Simulation summary

1. amorphous oxide with a metal composition of In:Ga:Zn = 1:2:1, O atom (bonded to 3 Ga; 3.04 Å from the defect) at interstitial H (charge +1; as a hydroxyl; nearest metals Zn at 2.5 Å, Zn at 2.5 Å, Zn at 2.5 Å, Ga at 3.2 Å and Ga at 3.2 Å): r2SCAN (remark: such values missed their lab check; a learned potential made the glass) quadrupole coupling C_Q of ¹⁷O 5.61 MHz, field-gradient asymmetry η 0.37
2. non-crystalline InGaZnO4, O atom (bonded to 1 In, 1 Ga and 1 Zn; 3.66 Å from the defect) (the higher in coupling of 2 such) at interstitial H (charge +1; as a hydroxyl; nearest metals Ga at 2.5 Å, Zn at 2.5 Å, Zn at 2.7 Å, Ga at 2.7 Å and Ga at 2.8 Å): HSE06 on r2SCAN geometries (remark: such values missed their lab check; a learned potential made the glass; includes a lasting rearrangement of the glass) quadrupole coupling C_Q of ¹⁷O 5.55 MHz
3. amorphous oxide with a metal composition of In:Ga:Zn = 5:1:3, O atom (bonded to 2 In and 2 Zn; 3.58 Å from the defect) at interstitial H (charge -1; as H on metal; nearest metals Zn at 1.7 Å, In at 1.7 Å, Zn at 2.5 Å, In at 3.1 Å and In at 3.3 Å): r2SCAN (remark: such values missed their lab check; a learned potential made the glass; usually not the lowest form at this charge) quadrupole coupling C_Q of ¹⁷O 2.20 MHz, field-gradient asymmetry η 0.51
4. amorphous oxide with a metal composition of In:Ga:Zn = 2:1:2, O atom (bonded to 3 In and 1 Ga; 2.85 Å from the defect) at an O vacancy (charge 0; the missing O was bonded to 2 In, 1 Ga and 1 Zn; nearest metals Zn at 1.5 Å, In at 1.9 Å, Ga at 2.5 Å, In at 2.6 Å and Zn at 3.1 Å): HSE06 on r2SCAN geometries (remark: such values missed their lab check; a learned potential made the glass) quadrupole coupling C_Q of ¹⁷O -1.71 MHz
5. In-Zn-O in the amorphous phase (In:Zn at. ratio 1:1), O atom (bonded to 3 In and 1 Zn; 3.96 Å from the defect) at an O vacancy (charge +2; the missing O was bonded to 3 In and 2 Zn; nearest metals In at 2.0 Å, In at 2.4 Å, Zn at 2.5 Å, Zn at 2.7 Å and In at 2.7 Å): LAK on r2SCAN geometries (remark: such values missed their lab check; a learned potential made the glass) quadrupole coupling C_Q of ¹⁷O 3.23 MHz
6. amorphous oxide with a metal composition of In:Ga:Zn = 4:1:1, O atom (bonded to 3 In and 1 Zn; 3.30 Å from the defect) at an O vacancy (charge +2; the missing O was bonded to 3 In and 1 Ga; nearest metals Ga at 1.6 Å, In at 2.1 Å, In at 2.5 Å, In at 2.8 Å and In at 3.3 Å): HSE06 on r2SCAN geometries (remark: such values missed their lab check; a learned potential made the glass) quadrupole coupling C_Q of ¹⁷O 2.23 MHz
7. In-Zn-O in the amorphous phase (In:Zn at. ratio 5:1), O atom (bonded to 3 In and 1 Zn; 3.11 Å from the defect) at an O vacancy (charge +2; the missing O was bonded to 4 In; nearest metals In at 2.1 Å, In at 2.2 Å, In at 2.4 Å, In at 2.8 Å and In at 3.6 Å): HSE06 on r2SCAN geometries (remark: such values missed their lab check; a learned potential made the glass) quadrupole coupling C_Q of ¹⁷O 4.88 MHz
8. In-Ga-O in the amorphous phase (In:Ga at. ratio 1:1), O atom (bonded to 2 In and 1 Ga at 1.83 to 2.13 Å), quenched structure 2, no defects: r2SCAN (remark: such values missed their lab check; a learned potential made the glass) quadrupole coupling C_Q of ¹⁷O 5.55 MHz, field-gradient asymmetry η 0.24
9. amorphous oxide with a metal composition of In:Ga:Zn = 4:2:3, O atom (bonded to 4 In; 3.80 Å from the defect) at an O vacancy holding one H (charge -1; as H on metal; the missing O was bonded to 3 In and 1 Zn; nearest metals In at 1.9 Å, In at 2.2 Å, In at 2.2 Å, In at 2.4 Å and Zn at 2.9 Å): HSE06 on r2SCAN geometries (remark: such values missed their lab check; a learned potential made the glass; it may ionize in a larger cell; metals trap two of the electrons, and in HSE06 such forms are almost never as stable as charge +1) quadrupole coupling C_Q of ¹⁷O 1.83 MHz
10. amorphous oxide with a metal composition of In:Ga:Zn = 2:1:3, O atom (bonded to 3 In and 1 Zn; 2.99 Å from the defect) at interstitial H (charge -1; as a hydroxyl; nearest metals Zn at 2.5 Å, Zn at 2.6 Å, In at 2.7 Å, In at 2.9 Å and Zn at 2.9 Å): HSE06 on r2SCAN geometries (remark: such values missed their lab check; a learned potential made the glass; it may ionize in a larger cell; metals trap two of the electrons, and in HSE06 such forms are almost never as stable as charge +1) quadrupole coupling C_Q of ¹⁷O -2.64 MHz
11. non-crystalline Ga2O3, O atom (bonded to 3 Ga; 3.50 Å from the defect) at an O vacancy (charge 0; the missing O was bonded to 3 Ga; nearest metals Ga at 1.6 Å, Ga at 1.6 Å, Ga at 1.9 Å, Ga at 3.4 Å and Ga at 3.5 Å): r2SCAN (remark: such values missed their lab check; a learned potential made the glass) quadrupole coupling C_Q of ¹⁷O 5.34 MHz, field-gradient asymmetry η 0.44
12. amorphous oxide with a metal composition of In:Ga:Zn = 1:1:4, O atom (bonded to 1 Ga and 3 Zn; 3.97 Å from the defect) at interstitial H (charge +1; as a hydroxyl; nearest metals Zn at 2.3 Å, Zn at 2.4 Å, Zn at 2.4 Å, In at 2.5 Å and Zn at 2.6 Å): HSE06 on r2SCAN geometries (remark: such values missed their lab check; a learned potential made the glass; includes a lasting rearrangement of the glass) quadrupole coupling C_Q of ¹⁷O 2.21 MHz
13. amorphous oxide with a metal composition of In:Ga:Zn = 1:3:2, O atom (bonded to 1 In and 2 Ga at 1.82 to 2.14 Å) (the higher in coupling of 2 such), quenched structure 4, no defects: LAK on r2SCAN geometries (remark: such values missed their lab check; a learned potential made the glass) quadrupole coupling C_Q of ¹⁷O 4.77 MHz
14. amorphous Ga-Zn oxide (Ga:Zn = 1:2), O atom (bonded to 2 Ga and 1 Zn; 2.71 Å from the defect) at interstitial H (charge -1; as a hydroxyl; nearest metals Ga at 2.4 Å, Zn at 2.5 Å, Zn at 2.5 Å, Zn at 2.6 Å and Zn at 3.0 Å): LAK on r2SCAN geometries (remark: such values missed their lab check; a learned potential made the glass; it may ionize in a larger cell; metals trap two of the electrons, and in HSE06 such forms are almost never as stable as charge +1) quadrupole coupling C_Q of ¹⁷O 4.77 MHz
15. amorphous oxide with a metal composition of In:Ga:Zn = 3:2:1, O atom (bonded to 2 In and 1 Ga at 1.91 to 2.11 Å), quenched structure 1, no defects: r2SCAN (remark: such values missed their lab check; a learned potential made the glass) quadrupole coupling C_Q of ¹⁷O 6.03 MHz, field-gradient asymmetry η 0.41
16. amorphous In-Zn oxide (In:Zn = 1:3), O atom (bonded to 2 In and 2 Zn; 3.17 Å from the defect) at an O vacancy holding one H (charge -1; as H on metal; the missing O was bonded to 1 In and 3 Zn; nearest metals Zn at 1.5 Å, Zn at 2.0 Å, Zn at 2.1 Å, In at 2.1 Å and In at 3.5 Å): LAK on r2SCAN geometries (remark: such values missed their lab check; a learned potential made the glass; it may ionize in a larger cell; metals trap two of the electrons, and in HSE06 such forms are almost never as stable as charge +1; the sign means little, as η is near 1) quadrupole coupling C_Q of ¹⁷O -2.14 MHz
17. In-Ga-O in the amorphous phase (In:Ga at. ratio 1:2), O atom (bonded to 1 In and 2 Ga at 1.86 to 2.09 Å), quenched structure 2, no defects: HSE06 on r2SCAN geometries (remark: such values missed their lab check; a learned potential made the glass) quadrupole coupling C_Q of ¹⁷O 6.02 MHz
18. In-Zn-O in the amorphous phase (In:Zn at. ratio 1:2), O atom (bonded to 1 In and 3 Zn; 3.26 Å from the defect) at an O vacancy holding two H (charge 0; as two H on metals; the missing O was bonded to 2 In and 2 Zn; nearest metals Zn at 1.9 Å, In at 2.1 Å, In at 2.2 Å, Zn at 3.0 Å and Zn at 3.3 Å): LAK on r2SCAN geometries (remark: such values missed their lab check; a learned potential made the glass) quadrupole coupling C_Q of ¹⁷O 1.76 MHz
19. In-Zn-O in the amorphous phase (In:Zn at. ratio 1:5), O atom (bonded to 4 Zn at 1.90 to 2.03 Å), quenched structure 1, no defects: r2SCAN with semicore states (remark: such values missed their lab check; a learned potential made the glass) quadrupole coupling C_Q of ¹⁷O -1.16 MHz
20. amorphous In-Zn oxide (In:Zn = 2:1), O atom (bonded to 2 In and 1 Zn; to 3 In and 1 Zn without the defect; 1.82 Å from the defect) at an O vacancy holding one H (charge +1; as H on metal; the missing O was bonded to 3 In and 1 Zn; nearest metals Zn at 2.2 Å, In at 2.2 Å, In at 2.3 Å, In at 2.3 Å and Zn at 3.4 Å): HSE06 on r2SCAN geometries (remark: such values missed their lab check; a learned potential made the glass) quadrupole coupling C_Q of ¹⁷O 4.74 MHz
21. amorphous Ga-Zn oxide (Ga:Zn = 1:5), O atom (bonded to 1 Ga and 3 Zn at 1.92 to 2.08 Å), defect-free, quenched sample 1: LAK on r2SCAN geometries (remark: such values missed their lab check; a learned potential made the glass) quadrupole coupling C_Q of ¹⁷O 1.94 MHz
22. amorphous oxide with a metal composition of In:Ga:Zn = 5:1:6, O atom (neighbours Zn at 1.98 Å (which has 4 O), Zn at 2.00 Å (4 O), In at 2.04 Å (4 O); 3.4 Å from the defect) at interstitial H (charge -1; as H on metal; nearest metals Zn at 1.6 Å, In at 2.0 Å, Zn at 3.0 Å, Ga at 3.1 Å and Zn at 3.2 Å): LAK on r2SCAN geometries (remark: such values missed their lab check; a learned potential made the glass; usually not the lowest form at this charge) quadrupole coupling C_Q of ¹⁷O -5.09 MHz, field-gradient asymmetry η 0.64
23. amorphous In-Ga oxide (In:Ga = 3:1), O atom (bonded to 4 In; 3.23 Å from the defect) at an O vacancy holding one H (charge +1; as H on metal; the missing O was bonded to 3 In and 1 Ga; nearest metals In at 2.0 Å, In at 2.2 Å, In at 2.3 Å, Ga at 2.9 Å and In at 3.7 Å): HSE06 on r2SCAN geometries (remark: such values missed their lab check; a learned potential made the glass; the sign means little, as η is near 1) quadrupole coupling C_Q of ¹⁷O -1.74 MHz
24. amorphous oxide with a metal composition of In:Ga:Zn = 3:1:1, O atom (bonded to 3 In and 1 Zn; 3.28 Å from the defect) at interstitial H (charge +1; as a hydroxyl; nearest metals In at 2.5 Å, Zn at 2.6 Å, In at 2.8 Å, In at 2.8 Å and Zn at 2.8 Å): r2SCAN (remark: such values missed their lab check; a learned potential made the glass; includes a lasting rearrangement of the glass) quadrupole coupling C_Q of ¹⁷O 1.87 MHz, field-gradient asymmetry η 0.43
25. amorphous oxide with a metal composition of In:Ga:Zn = 10:1:1, O atom (bonded to 3 In and 1 Zn; 3.33 Å from the defect) at interstitial H (charge -1; as H on metal; nearest metals In at 1.9 Å, In at 2.3 Å, In at 2.9 Å, Ga at 3.1 Å and Ga at 3.4 Å): r2SCAN (remark: such values missed their lab check; a learned potential made the glass; usually not the lowest form at this charge) quadrupole coupling C_Q of ¹⁷O -0.77 MHz, field-gradient asymmetry η 0.15
26. amorphous oxide with a metal composition of In:Ga:Zn = 2:2:1, O atom (bonded to 1 Ga and 2 Zn at 1.86 to 1.97 Å), quenched structure 5, no defects: r2SCAN with semicore states (remark: such values missed their lab check; a learned potential made the glass) quadrupole coupling C_Q of ¹⁷O 2.89 MHz
27. amorphous oxide with a metal composition of In:Ga:Zn = 2:1:1, O atom (bonded to 1 In, 1 Ga and 2 Zn at 1.84 to 2.64 Å), quenched structure 4, no defects: LAK on r2SCAN geometries (remark: such values missed their lab check; a learned potential made the glass) quadrupole coupling C_Q of ¹⁷O -4.03 MHz
28. In-Ga-O in the amorphous phase (In:Ga at. ratio 1:5), O atom (bonded to 1 In and 2 Ga; 2.53 Å from the defect) at an O vacancy holding one H (charge +1; as H on metal; the missing O was bonded to 3 Ga; nearest metals Ga at 1.8 Å, Ga at 2.2 Å, Ga at 2.3 Å, Ga at 2.8 Å and Ga at 3.4 Å): LAK on r2SCAN geometries (remark: such values missed their lab check; a learned potential made the glass) quadrupole coupling C_Q of ¹⁷O 4.24 MHz
29. amorphous oxide with a metal composition of In:Ga:Zn = 2:3:1, O atom (bonded to 3 Ga; 2.89 Å from the defect) at interstitial H (charge +1; as a hydroxyl; nearest metals Ga at 2.4 Å, Ga at 2.7 Å, In at 2.7 Å, Zn at 2.8 Å and Ga at 2.9 Å): HSE06 on r2SCAN geometries (remark: such values missed their lab check; a learned potential made the glass) quadrupole coupling C_Q of ¹⁷O 5.02 MHz
30. non-crystalline In2O3, O atom (bonded to 4 In; 3.70 Å from the defect) at an O vacancy (charge 0; the missing O was bonded to 3 In; nearest metals In at 1.8 Å, In at 1.8 Å, In at 2.5 Å, In at 3.4 Å and In at 3.7 Å): r2SCAN (remark: such values missed their lab check; a learned potential made the glass; the sign means little, as η is near 1) quadrupole coupling C_Q of ¹⁷O 2.00 MHz, field-gradient asymmetry η 0.91
31. amorphous oxide with a metal composition of In:Ga:Zn = 1:1:2, O atom (bonded to 2 Ga and 1 Zn; 3.39 Å from the defect) at an O vacancy (charge +2; the missing O was bonded to 1 In, 1 Ga and 2 Zn; nearest metals Zn at 2.4 Å, In at 2.5 Å, Zn at 2.7 Å, Zn at 2.9 Å and Ga at 3.0 Å): r2SCAN (remark: such values missed their lab check; a learned potential made the glass; includes a lasting rearrangement of the glass) quadrupole coupling C_Q of ¹⁷O 5.13 MHz, field-gradient asymmetry η 0.12